Simulation summary

At the PET-OMAD-S (machine-learned potential) level, LaH2F (P6/mmm) (+2% uniaxial strain along [11-20], other dimensions held) shows an energy relative to the unstrained structure of 1.750 meV/atom and a uniaxial normal stress (compression negative) of 1.678 GPa.
At the SevenNet-l3i5 (machine-learned potential) level, ThTc2Si2 (I4/mmm) (-0.8% biaxial strain in the (001) plane) shows an energy relative to the unstrained structure of 1.139 meV/atom and a mean biaxial stress (tension positive) of -1.261 GPa.
At the LDA level, rhombohedral B5P3As2 (R3m, no. 160) (+3% strain along [0001], no Poisson relaxation) shows an energy relative to the unstrained structure of 12.84 meV/atom and a uniaxial normal stress (compression negative) of 11.05 GPa.
According to PBE, orthorhombic SnPb2S3 (Immm, no. 71) (biaxially strained by +4.5% in the (001) plane) has an energy relative to the unstrained structure of 31.22 meV/atom and a mean biaxial stress (tension positive) of 3.931 GPa.